First-principles data

At the HSE06 level, a (11-20)-oriented surface of rhombohedral KTaO3 [#148] (10.9 Å slab) shows an E_vac − E_CBM of 1.41 eV.
According to rMS-RPBEl, the (101) surface of AuAl [P4/nmm] (8.8 Å film) has a near-Fermi-level density of states (DOS, window half-width ≈ 0.2 eV) of 0.381 states/eV per atom.
According to BEEF-vdW, a neutral Nb-on-Rh antisite defect (Nb_Rh) in cubic Nb6RhAu [#200] (32-atom cell, μi = μi(pure element)) (remark: doubtful: it includes the strain energy of another functional's geometry) has a defect formation energy of 0.99 eV.
According to HSE06, tetragonal CrNiN2 [#122] (remark: doubtful) has a maximum local spin moment of 1.998 μ_B.
At the PBEsol level, the (110) surface of MgYPt2 [P4/mmm] (7.3 Å film) (remark: doubtful) shows a near-Fermi-level density of states (DOS, window half-width ≈ 0.2 eV) of 0.301 states/eV per atom.
According to r2SCAN+D3(BJ)-ATM, a (100)-oriented surface of tetragonal YIrPtSi2 [#129] (6.1 Å slab) has a near-Fermi-level density of states (DOS, window half-width ≈ 0.2 eV) of 0.769 states/eV per atom.
At the PBEsol level, the (100) surface of Au3Ag2In [Pmmn] (4.8 Å film) shows a specific surface energy of 0.86 J m-2.
According to HSE06, orthorhombic ordered Mg0.5Zn0.5Te [#43] has a hole effective mass (harmonic mean over directions) of 0.327 m_0.
At the PBEsol level, a substitutional Bi impurity at the Zr site (Bi_Zr) in tetragonal Co2ZrSi2 [#139] (site fraction 1/5) shows a near-Fermi-level density of states (DOS, window half-width ≈ 0.4 eV) of 0.599 states/eV per atom.
At the vdW-DF-cx level, a neutral Ba vacancy (12-fold site) in Ba2Ta2O7 [Cmcm] (44-atom cell, from the pure elements) (remark: doubtful: it includes the strain energy of another functional's geometry) shows a defect formation energy of 9.64 eV.
According to WC, a neutral O interstitial (O_i) in orthorhombic KAgCO3 [#54] (24-atom cell, μi = μi(pure element)) (remark: doubtful: it includes the strain energy of another functional's geometry) has a defect formation energy of 1.60 eV.
According to LDA, orthorhombic SnGe5 [#20] has a near-Fermi-level density of states (DOS, window half-width ≈ 0.4 eV) of 0.044 states/eV per atom.